Benchmark for half-Heusler ThRhSb

Lattice constant a
- calculated, r2SCAN: 6.704 Å
- expt.: 6.663 Å (MgAgAs type)